| crystal | case | functional | remark | result |
|---|---|---|---|---|
| reaction Hf(CH3)2(NH3)Cp2* → Hf(CH3)2Cp2* + NH3* on Hf/N-terminated HfN(100) | - | harmonic transition-state theory on r²SCAN+rVV10//rev-vdW-DF2 | the same calculation in rev-vdW-DF2 missed its lab check on barriers; an adsorbate's ring lies on the surface, and has nearly left its metal; no saddle was found on the path | log10 kf(200 °C) in s⁻¹ 1.3; log10 kf(300 °C) in s⁻¹ 3.7; log10 kf(400 °C) in s⁻¹ 5.3 |
| aqueous cleavage of the Si-O bond of SiF-O at a bridgehead of the cage Si(OSiH2O)3SiH (a cluster model of SiO2) by HF | associative pathway, 3 additional explicit waters, etchant concentration 1 mol/L | ωB97M-V/SMD//B3LYP-D4 | this method missed its lab check | electronic energy ΔE of the prereaction complex referenced to the free reactants -16.6 kJ/mol; TS1 electronic energy relative to infinitely separated reactants (Si-F bond forming, H transferring) -1.3 kJ/mol; electronic energy of the first intermediate (adduct) relative to the separated reactants -29.7 kJ/mol; electronic energy change from the isolated reactants to transition state 2 (hydrogen transfer) -18.4 kJ/mol; ΔE_elec of INT2 (adduct) vs. separated reactants -20.9 kJ/mol; electronic energy of the silicon–oxygen bond cleavage transition state (TS3) referenced to the infinitely separated reactants -20.9 kJ/mol |
| the gas-phase dissociative ionization e⁻ + MgCp(tBu) → Mg(tBu)⁺ + Cp + 2 e⁻ | - | ωB97M-V//ωB97X-D3(BJ) | not checked against measurements | thermodynamic threshold energy at 0 K 9.78 eV |
| H-terminated Si(110) (one H per top-layer Si atom) | surface Si atom (bonded to H and 2 Si, and to O of the adsorbate; 1.4 Å above the adsorbate-free surface's top heavy atom) beside reacted RuO4 (split into HO3Ru (with H from the slab, on Si) and O (on Si)), surface coverage 0.80 nm⁻² | PBEsol ΔSCF on r²SCAN+rVV10 geometries | its lab check passed, but had no case like this; other products may be lower | EB(Si 2p3/2) (adsorbate-free surface E_vac = 0, calibrated to one experimental line) 104.19 eV; Si 2p3/2 binding energy shift relative to the substrate peak 0.16 eV |
| TS2 for the aqueous HF cleavage of the Hf-N bond in the HfF₃-NH₂ cluster modelling an oxidized Hf nitride surface | 3 further explicit waters, etchant at 1 mol/L, a path on which the metal first binds the new group; at this point: Hf-N breaks | ωB97M-V/SMD//B3LYP-D4 | - | Hf-N Wiberg bond order (bond to the leaving group) 0.12; central Hf atomic charge (IAO) 1.88 e; charge of the departing N atom in the intrinsic atomic orbital basis -0.85 e |
| amorphous InZnO_x (In/Zn = 1/5) | Zn atom (bonded to 4 O; 3.28 Å from the defect) at an O vacancy holding two H (charge +2; as one H on metal and a hydroxyl; the missing O was bonded to 2 In and 2 Zn; nearest metals Zn at 1.9 Å, Zn at 1.9 Å, In at 2.6 Å, In at 2.9 Å and Zn at 3.3 Å) | LAK on r²SCAN geometries | such values missed their lab check; a learned potential made the glass | nuclear quadrupole coupling constant C_Q of ⁶⁷Zn 15.0 MHz |
| hydroxylated rutile SnO₂(110) with 4.7 terminal and 4.7 bridging OH per nm² | adsorbed product of the step O-H* + O-InMe2* → (O)2InMe* + CH4 (earlier: InMe3 binds at O-H and loses Me as CH4), surface coverage 0.78 nm⁻² | r²SCAN on r²SCAN+rVV10 geometries | the product may have lower forms | vacuum level (VL) shift due to the adsorbate, referenced to the adsorbate-free surface -0.38 eV |
| clean (10-10) surface of β-Si₃N₄ | Cl atom (in ClH2Si; bonded to Si) of reacted SiH2Cl2 (split into ClH2Si (on N) and Cl (on Si)), surface coverage 0.76 nm⁻² | HSE06 ΔSCF on r²SCAN+rVV10 geometries | not checked against measurements; other products may be lower | ΔBE(Cl 2p3/2) vs. Cl bonded to Si in SiH₂Cl₂(g) -1.02 eV |
| am-In₂O₃ | O atom (bonded to 3 In; 2.85 Å from the defect) at interstitial H (charge -1; as a hydroxyl; nearest metals In at 2.5 Å, In at 2.6 Å, In at 2.6 Å, In at 2.7 Å and In at 3.0 Å) | LAK on r²SCAN geometries | such values missed their lab check; a learned potential made the glass; it may ionize in a larger cell; metals trap two of the electrons, and in HSE06 such forms are almost never as stable as charge +1; includes a lasting rearrangement of the glass; the sign means little, as η is near 1 | C_Q (e²qQ/h) of ¹⁷O -3.64 MHz |
| short-circuited V/KNbO₃/V heterostructure (tetragonal P4mm film, all layers (001)-oriented) | 17 cation planes thick, ending in KO, bcc V strained to fit the film, started as one domain, polarity named as it started | HSE06 band edges on the r²SCAN+rVV10 line-up | this method missed its lab check; the electrode is strained by up to 5.8%; the film split into two opposed domains, so its polarization and field are only means; sensitive to the k-mesh; carriers spilled into the film in r2SCAN+rVV10, so barriers and fields reflect a pinned band edge, not the interface; rough, as the potential in the film isn't linear | Φn (P pointing away from the interface) -0.23 eV; Schottky barrier for electrons ΦBn (P toward the contact) -0.23 eV; hole injection barrier at the electrode from which the polarization points away 3.10 eV; φBp at the interface where P points from the film into the electrode 3.11 eV |
| a-Al₂O₃ on a-In₃GaZn₂O₈ | O atom (bonded to 1 H at 0.99 Å, 1 Zn at 2.00 Å and 2 In at 2.17 to 2.18 Å; bonded to the added H; 7.3 Å into the amorphous In3GaZn2O8 from the interface) at interstitial H (charge +1; 6.8 Å into the amorphous In3GaZn2O8 from the interface) in a stack | r²SCAN ΔSCF on HSE06 geometries | atoms' shifts narrowly missed their lab check; one small model of the interface | O 1s core-level shift (CLS) referenced to the same atom in the defect-free cell 2.51 eV |
| N₂O* dissociation to NO* + N* on Cl/Ir(111) with 7.8 Cl atoms/nm² | surface cell area 1.03 nm² | harmonic transition-state theory on r²SCAN+rVV10//rev-vdW-DF2 | the same calculation in rev-vdW-DF2 missed its lab check on clean surfaces' barriers; the layer rearranges into a higher form than its reference, and a lower one may exist; the search may have missed a lower arrangement of the layer; an earlier saddle may be higher | log₁₀(k_−1/s⁻¹), reverse step, per site with θ = 1 for each reacting adsorbate, T = 300 °C -1.2 |
| amorphous InGaO_x (In/Ga = 3/1) | O atom (bonded to 3 In and 1 Ga; 2.97 Å from the defect) at an O vacancy holding one H (charge -1; as H on metal; the missing O was bonded to 2 In and 2 Ga; nearest metals Ga at 1.8 Å, In at 2.3 Å, In at 2.6 Å, Ga at 3.4 Å and Ga at 3.5 Å) | r2SCAN | not checked against measurements; a learned potential made the glass; the structure isn't a minimum in HSE06; it may ionize in a larger cell; metals trap two of the electrons, and in HSE06 such forms are almost never as stable as charge +1; includes a lasting rearrangement of the glass; without the cell's charged background, about 0.2 eV higher per unit of positive charge; with the core hole its sign may differ | initial-state chemical shift of the O 1s binding energy from its mean in the defect-free film 0.44 eV; initial-state O 1s core-level binding energy shift relative to the same atom in the defect-free structure 0.08 eV |
| clean p(2×2)-reconstructed Si₀.₅Ge₀.₅(100) surface with asymmetric dimers | W atom (in F5W; bonded to 5 F, and to 2 Ge of the surface) of reacted WF6 (split into F5W (on Ge and Si) and F (on Si)), surface coverage 0.82 nm⁻² | r²SCAN ΔSCF on r²SCAN+rVV10 geometries | not checked against measurements; one random arrangement of the alloy; other products may be lower; less sure for a transition metal in a compound | initial-state contribution to the tungsten 4f7/2 chemical shift from tungsten with 6 bonded fluorine neighbours in WF₆ vapour -2.02 eV |
| 4H-SiC(0001) passivated with one OH group per surface silicon | band of the Si-O stretch of OH bonded to Si (the lower in wavenumber of 2 such; 11 modes per cell), cell area 1.0 nm² | PBEsol | not checked against measurements; an idealized termination; rough, from few k-points | sum of the two in-plane components of the infrared intensity per cell 290 km/mol |
| hydroxylated α-Al₂O₃(0001) termination with 15.3 μ-OH/nm² | surface O atom (bonded to H and 2 Al, and to Hf of the adsorbate; donating 2 H bonds to O; level with the adsorbate-free surface's top heavy atom) beside the adsorbed product of the step O-H* + HfI4 → O-HfI3* + HI, surface coverage 0.73 nm⁻² | HSE06 ΔSCF on r²SCAN+rVV10 geometries | its lab check passed, but had no case like this; the product may have lower forms | EB(O 1s) (adsorbate-free surface E_vac = 0, calibrated to one experimental line) 536.24 eV; O 1s binding energy shift relative to the substrate peak 2.09 eV |